Relaxed structures from a DFT study of the In vacancy at the In core of the 30° Shockley partial in InP (F-43m)

They can include metastable forms and reference structures, such as a clean host or a free molecule. Learned potentials proposed many of the starting structures, and made any amorphous part.

The defect in the dipole's cell (In287P288, charge +2, net moment 1 μB), relaxed in r2SCAN:
575
Lattice="22.3452 -20.4671 0.9988 21.172 20.4671 -0.9253 0 0 16.707" pbc="T T T"
P 13.001 9.813 -0.389
In 29.912 10.632 -0.352
In 27.549 7.208 -0.253
P 27.519 9.761 -0.261
In 15.428 10.655 -0.269
P 17.896 6.4 -0.221
P 25.145 6.372 -0.199
In 20.315 7.233 -0.191
P 20.285 9.789 -0.206
In 22.699 10.628 -0.207
P 15.455 13.225 -0.244
P 22.699 13.184 -0.166
In 25.107 14.028 -0.203
In 17.886 14.053 -0.173
In 17.97 3.847 -0.149
In 25.216 3.823 -0.133
P 17.951 16.615 -0.083
P 25.128 16.584 -0.118
In 20.382 17.473 -0.064
In 22.948 0.419 0.044
In 15.862 0.451 0.042
P 13.524 -0.474 0.144
P 18.292 -3.825 0.211
In 20.698 -2.979 0.18
In 13.547 -3.03 0.295
In 28.003 -3.029 0.284
P 30.517 -7.207 0.417
In 11.176 -6.566 0.48
P 11.226 -4.052 0.493
P 8.74 -7.296 0.614
In 32.888 -6.195 0.577
P 32.799 -3.546 0.588
In 6.347 -3.014 0.735
In 35.264 -2.814 0.902
P 6.391 -0.449 0.873
In 4.058 0.466 0.991
P 42.934 -0.433 1.084
In 40.546 0.444 1.142
P 4.412 3 1.245
In 6.865 3.834 1.309
P 35.445 -0.185 1.377
P 6.926 6.392 1.427
In 36.01 3.895 1.519
P 35.97 6.432 1.546
P 9.975 -0.638 1.632
In 9.363 7.214 1.626
P 11.894 2.928 1.723
P 33.641 2.931 1.714
In 31.149 7.269 1.68
P 31.137 9.809 1.716
In 11.788 10.699 1.675
P 28.776 6.349 1.821
P 14.243 6.397 1.771
P 16.648 9.806 1.827
In 26.314 10.617 1.834
In 14.303 3.838 1.851
In 28.827 3.79 1.93
P 21.525 6.38 1.906
In 16.666 7.244 1.856
In 23.935 7.223 1.893
P 23.905 9.777 1.88
In 19.072 10.642 1.88
P 19.086 13.202 1.918
P 26.306 13.172 1.871
In 21.504 14.046 1.931
P 33.481 0.73 2.012
P 19.186 2.983 1.961
P 26.429 2.961 1.957
In 21.597 3.826 1.974
P 21.559 16.605 2.022
In 23.974 17.466 1.995
P 24.193 -0.445 2.124
In 12.243 0.415 2.146
In 19.353 0.433 2.146
In 26.588 0.416 2.136
In 21.953 -16.611 2.24
P 16.951 -0.419 2.193
P 19.538 -17.468 2.281
P 22.013 -14.054 2.331
In 24.431 -13.206 2.342
In 21.99 -6.391 2.348
P 21.92 -3.835 2.273
In 17.099 -2.973 2.305
In 24.331 -2.998 2.291
In 17.21 -13.186 2.39
P 17.199 -10.636 2.422
P 24.447 -10.648 2.377
In 19.61 -9.788 2.376
In 26.868 -9.804 2.428
P 19.578 -7.233 2.361
P 26.855 -7.243 2.403
In 14.75 -6.399 2.447
P 14.706 -3.844 2.41
P 29.228 -3.832 2.399
In 29.277 -6.387 2.489
In 9.96 -3.104 2.476
P 31.727 -10.673 2.576
In 12.375 -9.818 2.557
P 12.355 -7.272 2.604
P 34.149 -7.18 2.622
In 7.535 -6.447 2.712
In 31.486 -2.537 2.654
In 36.578 -6.347 2.817
P 7.559 -3.895 2.774
In 7.822 0.428 2.804
P 36.627 -3.768 2.888
In 39.094 -2.997 3.009
P 2.959 -0.44 3.095
In 0.571 0.438 3.15
P 39.359 -0.446 3.213
In 37.01 0.454 3.341
P 8.138 2.928 3.381
P 37.158 3.007 3.581
In 34.77 7.26 3.648
In 32.332 3.906 3.74
P 10.586 6.316 3.736
P 32.355 6.433 3.744
In 10.595 3.73 3.751
In 12.999 7.229 3.841
P 12.999 9.808 3.781
In 29.93 10.636 3.821
In 30.296 -0.056 3.91
P 30.095 2.679 3.853
In 27.566 7.215 3.909
P 27.53 9.769 3.91
In 15.421 10.664 3.901
P 15.438 13.236 3.918
P 15.526 2.98 3.977
In 17.952 3.828 4.033
In 25.216 3.818 4.041
P 17.884 6.387 3.956
P 25.158 6.372 3.975
In 20.304 7.23 3.988
P 20.282 9.789 3.97
In 22.698 10.634 3.971
P 22.71 13.194 4.01
In 25.123 14.045 3.973
In 17.872 14.052 4.008
P 22.819 2.967 4.069
P 17.93 16.613 4.104
P 25.186 16.608 4.056
In 20.36 17.464 4.119
P 27.787 -0.487 4.208
P 20.594 -0.432 4.22
In 15.661 0.434 4.243
In 22.991 0.417 4.208
P 23.133 -17.473 4.329
In 25.558 -16.613 4.339
In 18.379 -16.592 4.392
P 25.632 -14.056 4.436
In 20.816 -13.194 4.426
P 23.196 -7.247 4.445
P 25.521 -3.871 4.405
P 18.313 -3.836 4.387
In 20.714 -2.985 4.358
In 27.925 -3.036 4.435
P 13.221 -0.432 4.372
P 18.404 -14.041 4.467
In 28.057 -13.21 4.507
P 20.813 -10.64 4.463
P 28.091 -10.647 4.527
In 15.997 -9.798 4.521
In 23.229 -9.801 4.462
P 15.97 -7.248 4.517
In 18.373 -6.39 4.453
In 25.615 -6.422 4.48
In 13.472 -2.983 4.477
P 13.596 -10.668 4.609
In 30.516 -9.797 4.646
P 30.528 -7.223 4.59
P 32.979 -3.725 4.569
In 11.111 -6.362 4.666
In 32.938 -6.304 4.687
P 11.055 -3.771 4.687
P 8.735 -7.277 4.79
In 6.432 -3.005 4.904
In 33.571 0.654 4.922
In 35.428 -2.989 5.016
P 6.73 -0.444 4.997
In 4.285 0.424 5.133
P 42.868 -0.442 5.284
P 35.777 -0.457 5.371
In 40.486 0.438 5.357
P 4.447 2.979 5.411
In 6.887 3.814 5.466
In 35.961 3.934 5.646
P 6.935 6.377 5.59
P 35.981 6.466 5.726
P 33.588 3.06 5.765
In 9.365 7.206 5.795
P 11.843 2.893 5.931
In 28.873 3.692 5.917
P 28.79 6.28 5.946
In 31.15 7.239 5.861
P 31.137 9.786 5.89
In 11.791 10.678 5.856
In 14.274 3.807 6.041
P 14.227 6.374 5.954
In 16.653 7.234 6.03
P 16.639 9.799 5.998
In 26.312 10.609 6.005
P 26.447 2.942 6.112
P 19.19 2.984 6.134
In 21.601 3.826 6.147
P 21.526 6.381 6.08
In 23.937 7.22 6.059
P 23.901 9.774 6.055
In 19.065 10.635 6.056
P 19.084 13.196 6.09
P 26.297 13.163 6.052
In 21.503 14.044 6.104
P 31.54 -0.413 6.172
P 21.564 16.604 6.189
In 23.979 17.473 6.154
P 16.97 -0.428 6.29
P 24.187 -0.448 6.315
In 19.365 0.433 6.278
In 26.591 0.394 6.28
In 21.945 -16.609 6.428
P 19.533 -17.475 6.472
P 22.008 -14.052 6.51
In 24.425 -13.197 6.522
P 19.576 -7.23 6.547
In 21.989 -6.392 6.531
P 14.705 -3.855 6.536
P 21.914 -3.836 6.464
P 29.275 -3.81 6.539
In 17.096 -2.981 6.461
In 24.323 -2.999 6.478
In 17.219 -13.172 6.566
P 17.203 -10.625 6.607
P 24.448 -10.64 6.553
In 19.614 -9.783 6.557
In 26.872 -9.799 6.607
P 26.868 -7.236 6.577
In 14.753 -6.409 6.603
In 31.723 -2.937 6.621
In 12.104 0.407 6.567
P 31.727 -10.685 6.749
In 12.371 -9.831 6.69
P 12.356 -7.285 6.691
In 29.29 -6.375 6.655
P 34.152 -7.212 6.801
In 7.526 -6.462 6.898
In 9.923 -3.104 6.916
In 36.584 -6.396 7.02
P 7.525 -3.915 6.995
P 36.64 -3.829 7.12
In 39.079 -2.985 7.201
P 2.995 -0.432 7.188
In 7.676 0.442 7.233
In 0.602 0.436 7.273
P 39.248 -0.423 7.427
In 36.861 0.496 7.516
P 8.091 2.962 7.584
P 9.93 -0.63 7.742
P 37.093 3.032 7.728
In 34.768 7.299 7.824
In 10.561 3.746 7.949
In 32.378 3.856 7.885
P 10.575 6.326 7.917
P 32.38 6.411 7.928
In 12.994 7.224 8.023
In 27.572 7.169 8.04
P 13 9.8 7.967
In 29.915 10.617 7.986
P 30.018 2.978 8.093
P 17.89 6.405 8.133
P 25.156 6.361 8.141
P 27.527 9.731 8.068
P 20.277 9.792 8.15
In 15.428 10.642 8.086
In 22.694 10.628 8.147
P 15.454 13.208 8.111
In 25.102 14.029 8.15
In 30.23 0.45 8.191
P 15.556 2.99 8.153
P 22.825 2.967 8.24
In 25.232 3.81 8.195
In 17.968 3.851 8.205
In 20.312 7.235 8.164
P 22.692 13.186 8.19
In 17.882 14.049 8.183
P 25.122 16.585 8.238
P 17.951 16.612 8.274
In 20.381 17.471 8.295
P 20.546 -0.425 8.401
P 27.843 -0.449 8.367
In 22.953 0.415 8.379
In 15.86 0.454 8.397
P 23.147 -17.477 8.499
In 25.571 -16.617 8.501
In 20.694 -2.978 8.536
P 13.524 -0.475 8.498
In 18.341 -16.603 8.563
P 25.636 -14.06 8.602
P 18.398 -14.048 8.643
In 20.811 -13.196 8.605
P 20.82 -10.64 8.639
In 23.235 -9.794 8.64
P 23.215 -7.237 8.62
In 18.36 -6.38 8.632
In 25.633 -6.398 8.649
P 18.289 -3.824 8.567
P 25.583 -3.838 8.568
In 13.546 -3.03 8.648
In 28.007 -3.001 8.595
In 28.064 -13.226 8.674
P 28.091 -10.659 8.702
In 15.988 -9.783 8.699
P 15.952 -7.23 8.699
P 13.576 -10.621 8.79
In 30.515 -9.809 8.819
P 30.523 -7.232 8.764
In 11.175 -6.57 8.831
P 11.225 -4.055 8.845
P 32.972 -3.761 8.785
In 32.943 -6.347 8.872
P 8.741 -7.308 8.96
In 6.343 -3.017 9.092
In 35.411 -2.971 9.208
P 6.387 -0.452 9.23
P 42.928 -0.434 9.441
In 4.052 0.462 9.35
In 40.535 0.434 9.493
P 35.66 -0.417 9.599
P 4.411 2.997 9.602
In 6.863 3.83 9.664
In 35.963 3.926 9.845
P 6.922 6.387 9.782
P 35.982 6.463 9.895
P 9.975 -0.64 9.986
P 33.551 3.146 10.026
In 9.359 7.205 9.981
In 31.159 7.273 10.016
In 11.79 10.671 10.042
P 11.894 2.928 10.078
P 14.239 6.403 10.135
P 31.141 9.815 10.063
In 14.301 3.842 10.209
In 28.816 3.833 10.19
P 28.775 6.381 10.152
In 16.664 7.247 10.215
In 23.947 7.217 10.233
P 16.641 9.81 10.194
P 23.91 9.772 10.227
In 19.066 10.644 10.239
In 26.322 10.606 10.165
P 26.309 13.164 10.215
P 19.193 2.987 10.312
P 26.434 2.962 10.299
In 21.608 3.826 10.32
P 21.533 6.38 10.255
P 19.076 13.205 10.281
In 21.497 14.047 10.289
P 31.316 -0.467 10.383
In 26.585 0.412 10.423
P 21.549 16.607 10.386
In 23.967 17.464 10.354
P 16.956 -0.414 10.546
P 24.19 -0.442 10.47
In 12.243 0.415 10.5
In 19.359 0.437 10.497
In 33.548 0.67 10.463
P 19.529 -17.477 10.632
In 21.944 -16.615 10.595
P 21.929 -3.831 10.625
In 24.342 -2.995 10.634
P 22.009 -14.058 10.685
In 17.219 -13.172 10.74
In 24.428 -13.209 10.696
P 24.445 -10.649 10.73
In 19.617 -9.781 10.728
P 19.583 -7.227 10.714
In 21.995 -6.386 10.699
P 29.235 -3.84 10.732
In 17.099 -2.968 10.659
P 17.206 -10.624 10.774
In 26.867 -9.809 10.78
P 26.855 -7.247 10.752
In 14.751 -6.394 10.8
In 29.277 -6.406 10.832
P 14.707 -3.839 10.764
In 9.96 -3.106 10.828
In 31.657 -2.994 10.815
P 31.724 -10.684 10.931
In 12.377 -9.809 10.909
P 12.357 -7.264 10.957
P 34.154 -7.217 10.994
In 7.538 -6.456 11.061
P 7.56 -3.902 11.126
In 36.589 -6.404 11.196
In 7.823 0.427 11.158
P 36.647 -3.837 11.289
In 39.098 -3.011 11.375
P 2.948 -0.441 11.454
In 0.556 0.434 11.511
P 39.359 -0.457 11.584
In 37.003 0.424 11.661
P 8.139 2.928 11.736
P 37.121 2.989 11.895
In 34.788 7.293 11.998
In 10.596 3.731 12.107
In 32.349 4.013 12.113
P 10.586 6.318 12.093
P 32.36 6.524 12.124
In 12.996 7.239 12.208
In 27.56 7.245 12.241
P 12.99 9.822 12.166
In 29.941 10.635 12.175
P 15.53 2.983 12.332
P 30.025 2.988 12.287
P 17.889 6.388 12.31
P 25.164 6.375 12.325
In 20.311 7.229 12.338
P 20.287 9.787 12.322
P 27.532 9.791 12.256
In 22.704 10.631 12.319
In 15.418 10.663 12.276
P 15.428 13.236 12.319
In 25.128 14.038 12.321
In 30.088 0.429 12.431
P 22.829 2.973 12.422
In 17.957 3.83 12.385
In 25.227 3.821 12.386
P 22.714 13.191 12.36
In 17.864 14.053 12.376
P 25.189 16.602 12.407
P 17.912 16.615 12.487
In 20.346 17.465 12.486
P 27.736 -0.459 12.566
P 20.602 -0.427 12.574
In 15.664 0.437 12.596
In 23 0.424 12.557
P 23.128 -17.476 12.683
In 18.351 -16.605 12.733
In 25.554 -16.615 12.693
P 18.32 -3.828 12.739
P 25.561 -3.846 12.745
In 20.722 -2.98 12.708
P 13.224 -0.428 12.726
P 25.629 -14.057 12.79
P 18.4 -14.05 12.816
In 20.812 -13.196 12.779
P 20.816 -10.639 12.815
In 23.232 -9.795 12.815
P 23.206 -7.237 12.797
In 18.38 -6.381 12.805
In 25.625 -6.405 12.828
In 13.473 -2.979 12.831
In 27.977 -3.009 12.788
In 28.055 -13.212 12.861
P 28.087 -10.648 12.882
In 16.009 -9.782 12.873
P 15.977 -7.235 12.87
P 30.523 -7.225 12.943
P 13.607 -10.64 12.965
In 30.513 -9.802 12.998
In 11.114 -6.357 13.02
P 11.056 -3.768 13.04
P 32.966 -3.736 12.973
P 8.74 -7.278 13.143
In 32.94 -6.33 13.057
In 6.434 -3.008 13.255
P 6.73 -0.446 13.349
In 35.43 -2.995 13.382
In 4.285 0.424 13.485
In 33.559 0.686 13.615
P 42.846 -0.44 13.651
In 40.457 0.437 13.734
P 35.783 -0.452 13.758
P 4.449 2.98 13.763
In 6.888 3.818 13.819
P 6.937 6.383 13.944
In 35.986 3.937 13.989
P 35.988 6.47 14.074
P 33.582 3.139 14.156
In 9.367 7.216 14.15
In 11.777 10.728 14.235
P 11.845 2.895 14.286
In 28.803 3.887 14.34
P 14.231 6.375 14.311
P 28.767 6.422 14.338
In 31.169 7.27 14.257
P 31.144 9.813 14.263
In 14.276 3.808 14.395
P 21.531 6.381 14.431
In 16.658 7.231 14.386
In 23.941 7.222 14.412
P 16.646 9.795 14.36
P 23.906 9.775 14.406
In 19.072 10.633 14.41
In 26.315 10.611 14.361
P 19.091 13.194 14.446
P 26.302 13.165 14.405
P 31.45 -0.425 14.512
P 19.195 2.984 14.486
P 26.439 2.971 14.492
In 21.605 3.827 14.499
In 21.509 14.042 14.456
P 21.569 16.602 14.543
In 23.984 17.471 14.505
P 16.974 -0.426 14.642
In 19.369 0.434 14.631
P 24.18 -0.441 14.683
In 26.565 0.42 14.655
P 19.519 -17.475 14.816
In 21.937 -16.61 14.777
P 21.927 -3.83 14.813
In 17.1 -2.978 14.813
In 24.339 -2.997 14.821
P 22.004 -14.053 14.864
In 17.226 -13.167 14.915
In 24.421 -13.197 14.875
P 24.445 -10.639 14.908
In 19.619 -9.779 14.909
P 19.583 -7.225 14.899
P 26.856 -7.236 14.931
In 21.995 -6.386 14.883
P 14.709 -3.85 14.889
P 29.239 -3.821 14.906
In 12.105 0.409 14.921
P 17.208 -10.62 14.959
In 12.38 -9.817 15.048
In 26.868 -9.799 14.962
P 12.361 -7.273 15.048
In 14.758 -6.403 14.957
In 29.277 -6.39 15.01
In 31.66 -2.961 15.018
P 31.727 -10.671 15.107
P 34.114 -7.139 15.219
In 7.53 -6.462 15.25
P 7.528 -3.914 15.347
In 9.925 -3.102 15.269
In 36.557 -6.347 15.405
P 36.566 -3.764 15.548
P 2.997 -0.432 15.539
In 39.037 -2.979 15.578
In 0.605 0.438 15.624
In 7.679 0.445 15.583
P 39.203 -0.416 15.82
In 36.815 0.522 15.936
P 8.093 2.965 15.936
P 9.932 -0.629 16.095
P 37.109 3.05 16.081
In 34.779 7.295 16.18
In 30.064 0.632 16.304
In 10.563 3.751 16.301
In 32.454 3.84 16.33
P 10.577 6.332 16.269
P 32.395 6.397 16.32
In 12.995 7.234 16.374
P 15.558 2.986 16.504
P 30.03 3.105 16.469
P 22.817 2.97 16.602
P 23.147 -17.474 16.848
P 27.846 -0.453 16.769
P 20.544 -0.426 16.757
In 18.359 -16.594 16.916
In 25.572 -16.613 16.851
P 25.574 -3.83 16.925
P 25.639 -14.055 16.954
P 18.399 -14.042 16.996
In 20.813 -13.192 16.961
In 28.068 -13.217 17.028
P 20.821 -10.637 16.994
In 23.236 -9.791 16.996
P 23.214 -7.233 16.975
In 18.362 -6.381 16.985
In 25.632 -6.393 17.011
P 13.58 -10.625 17.145
P 28.095 -10.648 17.056
In 15.991 -9.784 17.053
P 15.954 -7.231 17.052
In 30.519 -9.789 17.176
